Relaxed structures from a DFT study of the ligand transfer O* + SF4 → O-SF3* + F*, which hands F to a top Sc atom (originally bonded to 5 O) on bare bixbyite Sc2O3(111)

They can include metastable forms and reference structures, such as a clean host or a free molecule. Learned potentials proposed many of the starting structures, and made any amorphous part.

A slab (72 O and 48 Sc atoms), relaxed in r2SCAN+rVV10 with the first 34 atoms held:
120
Lattice="13.8763 0 0 6.9381 12.0172 0 0 0 22.5" pbc="T T F"
O 6.898 2.085 6
O 8.621 4.931 6
O 5.295 5.001 6
O 10.243 1.831 6.31
O 3.403 2.231 6.31
O 7.169 7.955 6.31
O 14.059 1.939 6.417
O 8.526 10.889 6.417
O 19.044 11.206 6.417
O 15.714 4.765 6.463
O 10.146 8.044 6.463
O 15.769 11.226 6.463
Sc 6.938 4.006 6.726
Sc 1.949 0.896 6.787
Sc 12.126 1.24 6.786
Sc 6.74 9.881 6.786
Sc 5.207 1.409 6.898
Sc 10.053 3.804 6.898
Sc 5.555 6.804 6.898
Sc 8.414 1.132 7.011
Sc 13.979 3.92 7.026
Sc 3.711 4.165 7.011
Sc 8.689 6.721 7.011
Sc 10.282 9.968 7.026
Sc 17.368 10.146 7.026
O 13.538 6.071 7.293
Sc 15.597 6.64 7.262
Sc 11.828 7.207 7.261
O 15.726 8.689 7.293
O 12.365 9.275 7.293
Sc 14.204 10.188 7.261
O 12.027 3.328 7.557
O 18.856 8.752 7.557
O 10.745 11.954 7.557
O 6.601 0.081 7.738
O 10.505 5.676 7.738
O 3.708 6.26 7.738
O 5.37 3.081 7.999
O 8.524 3.11 7.999
O 6.921 5.827 7.999
O 12.217 0.867 8.788
O 1.581 1.003 8.788
O 7.017 10.147 8.788
O 14.214 3.928 9.039
O 10.171 9.76 9.039
O 17.243 10.346 9.039
O 8.819 0.721 9.201
O 3.153 4.019 9.201
O 8.842 7.278 9.202
O 15.416 6.772 9.278
O 12.034 7.298 9.278
O 14.18 9.964 9.278
Sc 12.387 2.898 9.56
Sc 13.553 5.872 9.604
Sc 15.89 8.801 9.604
Sc 19.05 9.278 9.56
Sc 12.185 9.36 9.604
Sc 10.192 11.858 9.56
Sc 0 0 9.784
Sc 6.937 0 9.784
Sc 3.469 6.009 9.784
Sc 10.407 6.008 9.784
Sc 10.622 0.159 10.007
Sc 1.765 2.739 10.007
Sc 8.629 2.656 9.963
Sc 4.924 3.216 9.963
Sc 7.261 6.145 9.963
Sc 8.428 9.119 10.007
O 6.635 2.054 10.29
O 8.78 4.719 10.29
O 5.4 5.244 10.29
O 11.972 4.739 10.366
O 17.662 7.998 10.366
O 11.995 11.296 10.366
O 3.571 1.671 10.528
O 10.643 2.257 10.528
O 6.6 8.089 10.528
O 13.798 1.87 10.779
O 19.234 11.014 10.779
O 8.597 11.15 10.779
O 13.894 6.191 11.568
O 12.291 8.907 11.568
O 15.444 8.937 11.568
O 17.107 5.757 11.83
O 10.308 6.341 11.83
O 14.213 11.936 11.83
O 10.07 0.063 12.01
O 1.958 3.265 12.01
O 8.787 8.689 12.01
Sc 6.61 1.83 12.307
O 8.45 2.743 12.275
O 5.089 3.328 12.276
Sc 8.986 4.81 12.307
Sc 5.218 5.377 12.307
O 7.276 5.946 12.275
Sc 3.447 1.87 12.542
Sc 10.534 2.05 12.541
Sc 6.834 8.097 12.542
Sc 12.125 5.296 12.556
Sc 17.104 7.852 12.556
Sc 12.401 10.886 12.556
Sc 15.26 5.213 12.669
Sc 10.761 8.212 12.669
Sc 15.608 10.609 12.669
Sc 14.075 2.136 12.781
Sc 13.876 8.011 12.841
Sc 8.688 10.777 12.781
Sc 18.865 11.121 12.781
O 5.045 0.791 13.104
O 10.669 3.973 13.103
O 5.101 7.253 13.104
O 1.771 0.811 13.151
O 12.288 1.128 13.151
O 6.755 10.077 13.152
O 13.646 4.062 13.257
O 17.412 9.786 13.257
O 10.571 10.185 13.257
O 15.519 7.016 13.567
O 12.193 7.087 13.567
O 13.917 9.932 13.567

A slab (4 F, 72 O, 1 S and 48 Sc atoms), relaxed in r2SCAN+rVV10 with the first 34 atoms held:
125
Lattice="13.8763 0 0 6.9381 12.0172 0 0 0 22.5" pbc="T T F"
O 6.898 2.085 6
O 8.621 4.931 6
O 5.295 5.001 6
O 10.243 1.831 6.31
O 3.403 2.231 6.31
O 7.169 7.955 6.31
O 14.059 1.939 6.417
O 8.526 10.889 6.417
O 19.044 11.206 6.417
O 15.714 4.765 6.463
O 10.146 8.044 6.463
O 15.769 11.226 6.463
Sc 6.938 4.006 6.726
Sc 1.949 0.896 6.787
Sc 12.126 1.24 6.786
Sc 6.74 9.881 6.786
Sc 5.207 1.409 6.898
Sc 10.053 3.804 6.898
Sc 5.555 6.804 6.898
Sc 8.414 1.132 7.011
Sc 13.979 3.92 7.026
Sc 3.711 4.165 7.011
Sc 8.689 6.721 7.011
Sc 10.282 9.968 7.026
Sc 17.368 10.146 7.026
O 13.538 6.071 7.293
Sc 15.597 6.64 7.262
Sc 11.828 7.207 7.261
O 15.726 8.689 7.293
O 12.365 9.275 7.293
Sc 14.204 10.188 7.261
O 12.027 3.328 7.557
O 18.856 8.752 7.557
O 10.745 11.954 7.557
O 6.606 0.086 7.739
O 10.504 5.677 7.731
O 3.709 6.256 7.726
O 5.376 3.078 7.999
O 8.527 3.108 8.002
O 6.921 5.824 7.996
O 12.216 0.875 8.806
O 1.574 1.004 8.796
O 7.01 10.155 8.794
O 14.214 3.916 9.045
O 10.168 9.762 9.04
O 17.245 10.35 9.044
O 8.836 0.721 9.213
O 3.155 4.006 9.194
O 8.836 7.281 9.192
O 15.42 6.761 9.268
O 12.028 7.304 9.271
O 14.177 9.967 9.27
Sc 12.387 2.895 9.581
Sc 13.548 5.877 9.584
Sc 15.886 8.8 9.596
Sc 19.047 9.285 9.565
Sc 12.184 9.366 9.601
Sc 10.19 11.856 9.562
Sc 6.948 0 9.782
Sc 3.478 5.999 9.762
Sc 10.402 6.017 9.771
Sc 20.803 12.015 9.819
Sc 10.636 0.153 10.047
Sc 1.771 2.729 10.001
Sc 8.644 2.653 9.958
Sc 4.935 3.207 9.961
Sc 7.258 6.146 9.957
Sc 8.421 9.122 10.009
O 6.656 2.057 10.297
O 8.78 4.717 10.287
O 11.964 4.749 10.343
O 5.406 5.234 10.28
O 17.656 7.985 10.344
O 12 11.305 10.362
O 3.581 1.669 10.525
O 6.597 8.085 10.526
O 10.647 2.249 10.585
O 13.796 1.871 10.83
O 19.23 11.008 10.809
O 8.595 11.147 10.787
O 13.882 6.239 11.528
O 15.409 8.932 11.542
O 12.278 8.917 11.562
O 17.11 5.731 11.797
O 10.295 6.363 11.808
O 14.234 11.931 11.824
O 1.993 3.266 12.024
O 8.778 8.693 12.012
O 10.109 0.062 12.066
Sc 6.626 1.821 12.315
O 8.466 2.74 12.306
O 5.11 3.315 12.27
Sc 8.991 4.836 12.296
Sc 5.223 5.364 12.299
O 7.274 5.942 12.267
Sc 3.486 1.856 12.544
Sc 12.123 5.327 12.514
Sc 17.086 7.799 12.5
Sc 6.831 8.08 12.544
Sc 10.442 2.076 12.605
Sc 15.256 5.244 12.623
Sc 12.402 10.881 12.552
Sc 10.751 8.225 12.668
Sc 15.6 10.593 12.677
Sc 14.208 2.228 12.81
Sc 13.864 8.016 12.825
Sc 8.68 10.775 12.79
Sc 18.795 10.982 12.858
O 1.823 0.81 13.145
O 5.075 0.785 13.109
O 10.678 3.996 13.051
O 5.092 7.229 13.078
O 13.649 4.125 13.157
O 17.38 9.672 13.16
O 6.743 10.047 13.169
O 10.567 10.198 13.248
O 12.411 1.097 13.268
O 15.504 7.007 13.54
O 12.18 7.098 13.551
O 13.912 9.931 13.561
F 18.029 11.676 14.81
S 12.458 0.933 15.05
F 11.2 2.002 14.987
F 13.55 2.251 15.085
F 12.226 1.05 16.693

A slab (4 F, 72 O, 1 S and 48 Sc atoms), relaxed in r2SCAN+rVV10 with the first 34 atoms held:
125
Lattice="13.8763 0 0 6.9381 12.0172 0 0 0 22.5" pbc="T T F"
O 6.898 2.085 6
O 8.621 4.931 6
O 5.295 5.001 6
O 10.243 1.831 6.31
O 3.403 2.231 6.31
O 7.169 7.955 6.31
O 14.059 1.939 6.417
O 8.526 10.889 6.417
O 19.044 11.206 6.417
O 15.714 4.765 6.463
O 10.146 8.044 6.463
O 15.769 11.226 6.463
Sc 6.938 4.006 6.726
Sc 1.949 0.896 6.787
Sc 12.126 1.24 6.786
Sc 6.74 9.881 6.786
Sc 5.207 1.409 6.898
Sc 10.053 3.804 6.898
Sc 5.555 6.804 6.898
Sc 8.414 1.132 7.011
Sc 13.979 3.92 7.026
Sc 3.711 4.165 7.011
Sc 8.689 6.721 7.011
Sc 10.282 9.968 7.026
Sc 17.368 10.146 7.026
O 13.538 6.071 7.293
Sc 15.597 6.64 7.262
Sc 11.828 7.207 7.261
O 15.726 8.689 7.293
O 12.365 9.275 7.293
Sc 14.204 10.188 7.261
O 12.027 3.328 7.557
O 18.856 8.752 7.557
O 10.745 11.954 7.557
O 6.605 0.085 7.744
O 10.509 5.673 7.732
O 3.706 6.262 7.737
O 5.371 3.08 7.996
O 8.522 3.105 8
O 6.919 5.816 7.984
O 12.208 0.859 8.796
O 1.575 1.018 8.779
O 6.994 10.164 8.795
O 14.21 3.933 9.037
O 10.171 9.772 9.036
O 17.268 10.343 9.054
O 8.825 0.713 9.211
O 3.146 4.021 9.192
O 8.841 7.271 9.18
O 15.413 6.777 9.279
O 12.038 7.294 9.277
O 14.171 9.957 9.289
Sc 12.381 2.908 9.56
Sc 13.55 5.877 9.6
Sc 15.89 8.806 9.609
Sc 19.076 9.246 9.596
Sc 10.198 11.871 9.554
Sc 12.162 9.341 9.663
Sc 0.009 0.015 9.79
Sc 10.405 6.018 9.78
Sc 17.338 6.008 9.775
Sc 13.872 12.007 9.787
Sc 7.256 6.124 9.938
Sc 10.621 0.16 9.989
Sc 1.761 2.748 10
Sc 8.626 2.664 9.966
Sc 4.923 3.214 9.952
Sc 8.416 9.13 9.97
O 6.635 2.051 10.294
O 8.806 4.712 10.291
O 5.374 5.237 10.263
O 11.972 4.743 10.367
O 17.661 7.995 10.375
O 11.991 11.297 10.381
O 3.569 1.685 10.523
O 10.637 2.255 10.525
O 6.643 8.042 10.559
O 13.792 1.886 10.777
O 8.604 11.222 10.775
O 19.272 10.994 10.856
O 13.883 6.209 11.567
O 12.201 8.893 11.624
O 15.444 8.942 11.571
O 17.106 5.777 11.837
O 10.294 6.364 11.814
O 14.213 11.93 11.838
O 8.783 8.868 11.909
O 10.063 0.061 12.021
O 1.951 3.29 12
O 7.238 5.831 12.176
Sc 6.606 1.826 12.309
O 8.453 2.746 12.284
O 5.083 3.33 12.272
Sc 9.008 4.825 12.328
Sc 5.19 5.375 12.284
Sc 3.454 1.906 12.534
Sc 10.515 2.088 12.536
Sc 12.128 5.316 12.549
Sc 7.102 7.809 12.638
Sc 17.13 7.86 12.562
Sc 12.385 10.862 12.552
Sc 15.255 5.24 12.673
Sc 15.57 10.592 12.686
Sc 14.075 2.17 12.772
Sc 13.825 8.01 12.837
Sc 8.82 10.834 12.771
Sc 18.721 11.21 12.776
Sc 10.6 8.144 12.858
O 1.772 0.842 13.148
O 5.027 0.788 13.077
O 12.268 1.166 13.13
O 10.682 3.986 13.095
O 5.185 7.275 13.077
O 13.647 4.084 13.255
O 17.393 9.795 13.291
O 10.574 10.206 13.318
O 6.772 10.014 13.476
O 15.52 7.04 13.555
O 12.173 7.065 13.592
O 13.896 9.923 13.573
F 8.69 7.457 13.974
S 6.68 9.813 15.096
F 19.491 11.041 15.136
F 8.108 10.564 15.215
F 6.649 9.961 16.772

A slab (4 F, 72 O, 1 S and 48 Sc atoms), relaxed in r2SCAN+rVV10 with the first 34 atoms held:
125
Lattice="13.8763 0 0 6.9381 12.0172 0 0 0 22.5" pbc="T T F"
O 6.898 2.085 6
O 8.621 4.931 6
O 5.295 5.001 6
O 10.243 1.831 6.31
O 3.403 2.231 6.31
O 7.169 7.955 6.31
O 14.059 1.939 6.417
O 8.526 10.889 6.417
O 19.044 11.206 6.417
O 15.714 4.765 6.463
O 10.146 8.044 6.463
O 15.769 11.226 6.463
Sc 6.938 4.006 6.726
Sc 1.949 0.896 6.787
Sc 12.126 1.24 6.786
Sc 6.74 9.881 6.786
Sc 5.207 1.409 6.898
Sc 10.053 3.804 6.898
Sc 5.555 6.804 6.898
Sc 8.414 1.132 7.011
Sc 13.979 3.92 7.026
Sc 3.711 4.165 7.011
Sc 8.689 6.721 7.011
Sc 10.282 9.968 7.026
Sc 17.368 10.146 7.026
O 13.538 6.071 7.293
Sc 15.597 6.64 7.262
Sc 11.828 7.207 7.261
O 15.726 8.689 7.293
O 12.365 9.275 7.293
Sc 14.204 10.188 7.261
O 12.027 3.328 7.557
O 18.856 8.752 7.557
O 10.745 11.954 7.557
O 6.606 0.086 7.739
O 10.504 5.678 7.732
O 3.709 6.256 7.726
O 5.376 3.078 7.999
O 8.527 3.107 8.002
O 6.921 5.824 7.996
O 12.216 0.875 8.807
O 1.574 1.004 8.796
O 7.01 10.155 8.794
O 14.214 3.916 9.045
O 10.167 9.763 9.04
O 17.245 10.35 9.045
O 8.836 0.721 9.214
O 3.156 4.006 9.193
O 8.836 7.281 9.193
O 15.421 6.761 9.268
O 12.028 7.305 9.271
O 14.177 9.967 9.27
Sc 12.386 2.895 9.581
Sc 13.548 5.876 9.584
Sc 15.886 8.799 9.596
Sc 19.047 9.285 9.565
Sc 12.184 9.366 9.6
Sc 10.189 11.856 9.562
Sc 6.948 -0.001 9.782
Sc 3.479 5.999 9.762
Sc 10.402 6.017 9.771
Sc 20.803 12.014 9.819
Sc 10.636 0.154 10.048
Sc 1.772 2.729 10
Sc 8.645 2.652 9.959
Sc 4.936 3.206 9.961
Sc 7.258 6.145 9.957
Sc 8.421 9.122 10.009
O 6.656 2.057 10.297
O 8.78 4.717 10.287
O 11.964 4.749 10.343
O 5.406 5.233 10.28
O 17.656 7.985 10.344
O 12 11.305 10.362
O 3.581 1.668 10.525
O 6.597 8.085 10.526
O 10.647 2.248 10.587
O 13.795 1.871 10.83
O 19.23 11.008 10.81
O 8.594 11.148 10.788
O 13.882 6.239 11.528
O 15.409 8.931 11.541
O 12.277 8.917 11.562
O 17.11 5.731 11.797
O 10.295 6.364 11.809
O 14.234 11.931 11.824
O 1.993 3.266 12.022
O 8.778 8.693 12.012
O 10.109 0.063 12.068
Sc 6.626 1.821 12.315
O 8.466 2.74 12.307
O 5.11 3.314 12.27
Sc 8.991 4.836 12.296
Sc 5.223 5.363 12.299
O 7.274 5.942 12.268
Sc 3.486 1.855 12.544
Sc 12.123 5.327 12.514
Sc 17.086 7.798 12.5
Sc 6.83 8.079 12.544
Sc 10.44 2.075 12.608
Sc 15.256 5.244 12.622
Sc 12.402 10.881 12.551
Sc 10.751 8.225 12.668
Sc 15.599 10.592 12.677
Sc 14.209 2.228 12.807
Sc 13.864 8.015 12.825
Sc 8.679 10.774 12.791
Sc 18.795 10.98 12.86
O 1.822 0.811 13.146
O 5.075 0.784 13.109
O 10.678 3.997 13.051
O 5.092 7.229 13.079
O 13.65 4.125 13.157
O 17.379 9.67 13.159
O 6.743 10.046 13.17
O 10.566 10.198 13.249
O 12.414 1.094 13.272
O 15.504 7.006 13.54
O 12.181 7.097 13.551
O 13.912 9.93 13.561
F 18.03 11.666 14.808
F 11.18 1.996 14.974
S 12.452 0.939 15.05
F 13.53 2.261 15.089
F 12.205 1.064 16.691

A slab (4 F, 72 O, 1 S and 48 Sc atoms), relaxed in r2SCAN+rVV10 with the first 34 atoms held:
125
Lattice="13.8763 0 0 6.9381 12.0172 0 0 0 22.5" pbc="T T F"
O 6.898 2.085 6
O 8.621 4.931 6
O 5.295 5.001 6
O 10.243 1.831 6.31
O 3.403 2.231 6.31
O 7.169 7.955 6.31
O 14.059 1.939 6.417
O 8.526 10.889 6.417
O 19.044 11.206 6.417
O 15.714 4.765 6.463
O 10.146 8.044 6.463
O 15.769 11.226 6.463
Sc 6.938 4.006 6.726
Sc 1.949 0.896 6.787
Sc 12.126 1.24 6.786
Sc 6.74 9.881 6.786
Sc 5.207 1.409 6.898
Sc 10.053 3.804 6.898
Sc 5.555 6.804 6.898
Sc 8.414 1.132 7.011
Sc 13.979 3.92 7.026
Sc 3.711 4.165 7.011
Sc 8.689 6.721 7.011
Sc 10.282 9.968 7.026
Sc 17.368 10.146 7.026
O 13.538 6.071 7.293
Sc 15.597 6.64 7.262
Sc 11.828 7.207 7.261
O 15.726 8.689 7.293
O 12.365 9.275 7.293
Sc 14.204 10.188 7.261
O 12.027 3.328 7.557
O 18.856 8.752 7.557
O 10.745 11.954 7.557
O 6.59 0.074 7.717
O 10.507 5.68 7.732
O 3.711 6.25 7.751
O 5.38 3.078 8.003
O 8.517 3.119 7.983
O 6.919 5.826 7.992
O 12.239 0.871 8.782
O 1.59 1.009 8.814
O 7.034 10.153 8.787
O 10.15 9.781 9.044
O 17.243 10.33 9.036
O 14.213 3.915 9.053
O 8.813 0.723 9.167
O 3.159 4.007 9.228
O 8.841 7.295 9.181
O 15.415 6.781 9.288
O 12.038 7.299 9.275
O 14.166 9.952 9.272
Sc 12.348 2.891 9.575
Sc 13.564 5.863 9.607
Sc 19.035 9.27 9.56
Sc 12.182 9.361 9.588
Sc 10.204 11.888 9.583
Sc 15.876 8.821 9.663
Sc 6.932 0.006 9.758
Sc 13.863 0.004 9.787
Sc 10.41 6.016 9.764
Sc 17.335 5.995 9.794
Sc 7.257 6.139 9.945
Sc 10.618 0.161 9.974
Sc 1.778 2.728 10.047
Sc 8.632 2.667 9.956
Sc 4.984 3.194 9.96
Sc 8.416 9.111 9.961
O 8.789 4.758 10.24
O 6.651 2.003 10.336
O 5.402 5.239 10.297
O 11.962 4.745 10.364
O 17.656 7.994 10.402
O 11.979 11.283 10.351
O 6.596 8.077 10.504
O 3.604 1.714 10.574
O 10.619 2.227 10.559
O 13.759 1.869 10.81
O 19.268 10.993 10.762
O 8.596 11.191 10.861
O 13.911 6.161 11.576
O 12.286 8.895 11.561
O 15.454 8.989 11.629
O 17.091 5.692 11.847
O 10.319 6.347 11.82
O 14.191 11.83 11.759
O 17.054 11.979 11.898
O 8.787 8.646 11.991
O 8.434 2.854 12.105
O 1.883 3.139 12.098
O 5.23 3.345 12.318
Sc 8.99 4.813 12.27
Sc 5.227 5.387 12.312
O 7.274 5.962 12.264
Sc 6.809 1.671 12.425
Sc 12.084 5.29 12.532
Sc 6.791 8.046 12.518
Sc 12.392 10.857 12.525
Sc 3.693 2.136 12.617
Sc 17.074 7.899 12.577
Sc 10.299 1.937 12.653
Sc 15.266 5.21 12.708
Sc 10.795 8.173 12.679
Sc 8.666 10.518 12.743
Sc 13.881 2.248 12.781
Sc 13.897 8.034 12.834
Sc 15.599 10.746 12.842
Sc 18.835 11.105 12.757
O 5.061 0.769 13.078
O 10.648 3.921 13.065
O 5.074 7.249 13.098
O 6.733 10.012 13.132
O 12.226 1.108 13.188
O 13.584 4.085 13.283
O 17.399 9.802 13.327
O 10.555 10.149 13.294
O 1.795 0.686 13.602
O 15.514 7.01 13.576
O 12.204 7.07 13.561
O 13.864 9.931 13.589
F 8.58 0.882 13.774
F 3.108 2.47 14.616
S 2.306 0.665 15.016
F 8.504 11.264 15.415
F 1.208 1.49 15.785

A slab (4 F, 72 O, 1 S and 48 Sc atoms), relaxed in r2SCAN+rVV10 with the first 34 atoms held:
125
Lattice="13.8763 0 0 6.9381 12.0172 0 0 0 22.5" pbc="T T F"
O 6.898 2.085 6
O 8.621 4.931 6
O 5.295 5.001 6
O 10.243 1.831 6.31
O 3.403 2.231 6.31
O 7.169 7.955 6.31
O 14.059 1.939 6.417
O 8.526 10.889 6.417
O 19.044 11.206 6.417
O 15.714 4.765 6.463
O 10.146 8.044 6.463
O 15.769 11.226 6.463
Sc 6.938 4.006 6.726
Sc 1.949 0.896 6.787
Sc 12.126 1.24 6.786
Sc 6.74 9.881 6.786
Sc 5.207 1.409 6.898
Sc 10.053 3.804 6.898
Sc 5.555 6.804 6.898
Sc 8.414 1.132 7.011
Sc 13.979 3.92 7.026
Sc 3.711 4.165 7.011
Sc 8.689 6.721 7.011
Sc 10.282 9.968 7.026
Sc 17.368 10.146 7.026
O 13.538 6.071 7.293
Sc 15.597 6.64 7.262
Sc 11.828 7.207 7.261
O 15.726 8.689 7.293
O 12.365 9.275 7.293
Sc 14.204 10.188 7.261
O 12.027 3.328 7.557
O 18.856 8.752 7.557
O 10.745 11.954 7.557
O 6.592 0.074 7.732
O 10.501 5.681 7.749
O 3.714 6.256 7.767
O 5.363 3.081 7.993
O 8.52 3.122 7.997
O 6.911 5.831 8.005
O 12.248 0.884 8.775
O 1.589 1.018 8.784
O 7.032 10.133 8.777
O 14.202 3.932 9.045
O 10.173 9.759 9.032
O 17.25 10.325 9.029
O 8.807 0.724 9.168
O 3.144 4.028 9.22
O 8.831 7.285 9.2
O 15.425 6.782 9.294
O 12.034 7.299 9.282
O 14.174 9.952 9.278
Sc 12.344 2.893 9.589
Sc 13.552 5.869 9.613
Sc 15.884 8.836 9.633
Sc 19.07 9.269 9.573
Sc 12.183 9.357 9.609
Sc 10.2 11.861 9.556
Sc 0.01 0.01 9.771
Sc 10.399 6.017 9.796
Sc 17.34 6.008 9.794
Sc 13.888 12.01 9.778
Sc 10.629 0.164 9.944
Sc 4.922 3.169 9.94
Sc 1.746 2.749 10.011
Sc 8.637 2.664 9.973
Sc 7.251 6.153 9.968
Sc 8.427 9.133 9.968
O 6.618 2.021 10.297
O 8.775 4.746 10.29
O 5.388 5.195 10.28
O 11.963 4.751 10.382
O 17.659 8.007 10.417
O 11.994 11.29 10.363
O 3.557 1.67 10.533
O 10.607 2.229 10.554
O 6.606 8.082 10.59
O 19.289 10.999 10.727
O 13.794 1.876 10.786
O 8.614 11.162 10.768
O 13.913 6.175 11.573
O 12.291 8.901 11.582
O 15.446 9.003 11.616
O 14.216 11.916 11.818
O 17.079 11.938 11.839
O 17.216 5.849 11.944
O 10.294 6.339 11.863
O 1.972 3.311 12.008
O 8.862 8.71 11.961
O 8.391 2.801 12.191
Sc 6.645 1.772 12.33
O 5.093 3.303 12.279
Sc 8.981 4.791 12.319
Sc 5.241 5.239 12.26
O 7.183 5.929 12.261
Sc 3.428 1.87 12.539
Sc 16.945 7.966 12.502
Sc 12.102 5.257 12.565
Sc 7.126 8.128 12.62
Sc 12.401 10.881 12.554
Sc 10.338 1.886 12.689
Sc 15.251 5.219 12.697
Sc 10.787 8.198 12.717
Sc 18.885 11.111 12.715
Sc 14.01 2.133 12.788
Sc 13.865 8.057 12.849
Sc 8.718 10.826 12.772
Sc 15.637 10.827 12.891
O 1.745 0.838 13.145
O 5.022 0.788 13.089
O 12.248 1.095 13.137
O 10.645 3.899 13.066
O 6.797 10.085 13.079
O 13.652 4.067 13.284
O 17.466 9.749 13.295
O 10.573 10.189 13.264
O 12.212 7.066 13.572
O 15.498 7.053 13.572
O 13.896 9.959 13.595
O 5.091 7.156 13.765
F 9.05 0.681 13.956
F 7.49 7.599 14.552
S 5.463 7.17 15.209
F 5.463 8.673 15.609
F 4.006 6.925 15.83

A slab (4 F, 72 O, 1 S and 48 Sc atoms), relaxed in r2SCAN+rVV10 with the first 34 atoms held:
125
Lattice="13.8763 0 0 6.9381 12.0172 0 0 0 22.5" pbc="T T F"
O 6.898 2.085 6
O 8.621 4.931 6
O 5.295 5.001 6
O 10.243 1.831 6.31
O 3.403 2.231 6.31
O 7.169 7.955 6.31
O 14.059 1.939 6.417
O 8.526 10.889 6.417
O 19.044 11.206 6.417
O 15.714 4.765 6.463
O 10.146 8.044 6.463
O 15.769 11.226 6.463
Sc 6.938 4.006 6.726
Sc 1.949 0.896 6.787
Sc 12.126 1.24 6.786
Sc 6.74 9.881 6.786
Sc 5.207 1.409 6.898
Sc 10.053 3.804 6.898
Sc 5.555 6.804 6.898
Sc 8.414 1.132 7.011
Sc 13.979 3.92 7.026
Sc 3.711 4.165 7.011
Sc 8.689 6.721 7.011
Sc 10.282 9.968 7.026
Sc 17.368 10.146 7.026
O 13.538 6.071 7.293
Sc 15.597 6.64 7.262
Sc 11.828 7.207 7.261
O 15.726 8.689 7.293
O 12.365 9.275 7.293
Sc 14.204 10.188 7.261
O 12.027 3.328 7.557
O 18.856 8.752 7.557
O 10.745 11.954 7.557
O 6.59 0.073 7.716
O 10.506 5.681 7.732
O 3.711 6.249 7.752
O 5.379 3.077 8.004
O 8.517 3.12 7.983
O 6.92 5.827 7.993
O 12.232 0.868 8.779
O 1.591 1.008 8.812
O 7.035 10.153 8.788
O 10.149 9.785 9.046
O 17.243 10.328 9.037
O 14.212 3.915 9.052
O 8.813 0.723 9.166
O 3.159 4.007 9.229
O 8.84 7.298 9.183
O 15.415 6.78 9.288
O 12.038 7.298 9.275
O 14.168 9.951 9.272
Sc 12.343 2.893 9.57
Sc 13.565 5.861 9.608
Sc 19.035 9.268 9.561
Sc 12.182 9.361 9.588
Sc 10.208 11.895 9.585
Sc 15.876 8.819 9.662
Sc 6.933 0.005 9.758
Sc 13.86 0.005 9.78
Sc 3.458 5.991 9.795
Sc 10.409 6.017 9.764
Sc 7.256 6.142 9.946
Sc 10.616 0.16 9.975
Sc 1.781 2.724 10.047
Sc 8.63 2.668 9.955
Sc 4.982 3.19 9.965
Sc 8.417 9.113 9.961
O 8.787 4.76 10.239
O 6.652 2.002 10.336
O 5.403 5.239 10.299
O 11.961 4.745 10.365
O 17.656 7.991 10.403
O 11.981 11.282 10.35
O 6.596 8.081 10.508
O 3.605 1.716 10.58
O 10.616 2.227 10.559
O 13.746 1.866 10.795
O 19.271 10.991 10.766
O 8.597 11.211 10.869
O 13.913 6.152 11.579
O 12.289 8.893 11.559
O 15.455 8.983 11.63
O 17.092 5.684 11.85
O 10.317 6.35 11.819
O 14.196 11.825 11.756
O 17.054 11.977 11.9
O 8.785 8.66 11.989
O 8.433 2.859 12.103
O 1.868 3.115 12.092
O 5.234 3.347 12.323
Sc 8.99 4.815 12.27
Sc 5.23 5.389 12.314
O 7.277 5.968 12.266
Sc 6.812 1.667 12.425
Sc 12.084 5.291 12.534
Sc 6.794 8.054 12.521
Sc 12.392 10.857 12.524
Sc 3.702 2.147 12.649
Sc 17.074 7.894 12.577
Sc 10.292 1.937 12.653
Sc 15.268 5.2 12.714
Sc 10.794 8.175 12.674
Sc 8.673 10.535 12.741
Sc 13.86 2.249 12.757
Sc 13.897 8.03 12.834
Sc 15.599 10.739 12.838
Sc 18.835 11.105 12.76
O 5.069 0.771 13.061
O 10.648 3.921 13.065
O 5.076 7.253 13.097
O 12.213 1.11 13.194
O 6.743 10.02 13.153
O 13.582 4.084 13.291
O 17.402 9.798 13.327
O 10.552 10.148 13.282
O 15.514 7.003 13.578
O 12.202 7.071 13.561
O 13.865 9.927 13.588
O 1.55 0.688 13.796
F 8.576 0.888 13.771
F 3.056 2.553 14.568
S 1.847 0.949 15.24
F 3.229 0.28 15.496
F 8.01 11.688 15.852
